Simulation summary

With PBEsol on r2SCAN geometries, we obtain for the model's 67 O atoms bonded to three Al in the amorphous Al2O3 in a stack of amorphous Al2O3 between Ru(0001) electrodes (remark: atoms' shifts narrowly missed their lab check; one small model of the interface; the stack has a lower, rebuilt form; the shift's zero is unsure by a few tenths of an eV) a mean initial-state O 1s binding-energy shift (relative to the mean line 3 to 5.5 Å from the metal in the amorphous Al2O3) of 0.05 eV, a lowest initial-state O 1s binding-energy shift (relative to the mean line 3 to 5.5 Å from the metal in the amorphous Al2O3) of -0.67 eV and a highest initial-state O 1s binding-energy shift (relative to the mean line 3 to 5.5 Å from the metal in the amorphous Al2O3) of 0.92 eV.